Simulation summary

PBE gives ScV2B2O (Cmmm) a net magnetic moment of 0.0 μB/atom.

r2SCAN gives GdH₄Mo₂Nb₃ (P4/mmm, tetragonal) a net magnetic moment of 0.7 μB/atom.

r2SCAN gives GeMn₂O₆ (P2₁/c, monoclinic) a net magnetic moment of 0.0 μB/atom.

r2SCAN gives CoGe₂MnTh (I4/mmm, tetragonal) (remark: the magnetic order is undecided) a net magnetic moment of 0.8 μB/atom.

r2SCAN+U gives FeLuO₃ orthoferrite a net magnetic moment of 0.0 μB/atom. In experiments on it, the saturation moment per atom is 0.0108 μB (orthoferrite, in a saturating field, weak ferromagnetic moment of canted antiferromagnet).

r2SCAN+rVV10 predicts that Th2CI2 (P-3m1) has a net magnetic moment of 0.0 μB/atom.

r2SCAN predicts that H₄LaNi (Cmcm, orthorhombic) has a net magnetic moment of 0.0 μB/atom.

PBEsol gives Ru2ZrIn (Fm-3m) a net magnetic moment of 0.0 μB/atom.

PBE predicts that Rh₃Sm (R3̄m, rhombohedral) (remark: 4f moments left out) has a net magnetic moment of 0.0 μB/atom.

r2SCAN gives Al₃BO₆ (P1̄, triclinic) a net magnetic moment of 0.0 μB/atom.

r2SCAN+rVV10 predicts that CaI₂ (P3̄m1, trigonal) has a net magnetic moment of 0.0 μB/atom.

r2SCAN+U predicts that F₄NaNi (P2₁/c, monoclinic) (remark: the magnetic order is undecided) has a net magnetic moment of 0.2 μB/atom.

r2SCANh gives BCuS₂ (C222, orthorhombic) a net magnetic moment of 0.0 μB/atom.

r2SCAN gives BiF₆InLi₂ (C222₁, orthorhombic) a net magnetic moment of 0.0 μB/atom.

r2SCANh predicts that MnNaO₂ (C2/c, monoclinic) has a net magnetic moment of 0.0 μB/atom.

r2SCAN+D4 predicts that Cl₂H₂O₄S (Cm, monoclinic) has a net magnetic moment of 0.0 μB/atom.

r2SCAN+U gives Cr₂O₄Sr (P2₁/m, monoclinic) a net magnetic moment of 0.0 μB/atom.

r2SCAN+rVV10 gives O₃SiSr (Pbcm, orthorhombic) a net magnetic moment of 0.0 μB/atom.

r2SCAN gives B2 CsI a net magnetic moment of 0.0 μB/atom.

r2SCAN gives CaPt (Pnma, orthorhombic) a net magnetic moment of 0.0 μB/atom.

r2SCAN+rVV10 gives CuNbN2 (R-3m) a net magnetic moment of 0.0 μB/atom.

r2SCAN predicts that NNaO₃ (Ccc2, orthorhombic) has a net magnetic moment of 0.0 μB/atom.

r2SCAN+U+rVV10 predicts that Br₆MnMoRb₂ (P2/c, monoclinic) has a net magnetic moment of 0.0 μB/atom.

PBE gives LaMg₂Ni (Cmcm, orthorhombic) a net magnetic moment of 0.0 μB/atom.

r2SCAN+U predicts that Cu₃Fe₄O₁₂Sc (Im3̄, cubic) has a net magnetic moment of 0.0 μB/atom.

r2SCAN+rVV10 predicts that ITeZr (F4̄3m, cubic) has a net magnetic moment of 0.0 μB/atom.

HSE06 gives BeGeO₄Sr (Cc, monoclinic) a net magnetic moment of 0.0 μB/atom.

r2SCAN+rVV10 gives BaPbF6 (R-3m) a net magnetic moment of 0.0 μB/atom.

HSE06 gives O₂SeU₂ (P3̄m1, trigonal) a net magnetic moment of 0.0 μB/atom.

r2SCAN predicts that CCo₃Sc (Pm3̄m, cubic) has a net magnetic moment of 0.6 μB/atom.

r2SCAN predicts that ScNbGe (P-62m) has a net magnetic moment of 0.0 μB/atom.

r2SCAN+U gives MgNiO₆Te (P3̄1c, trigonal) a net magnetic moment of 0.0 μB/atom.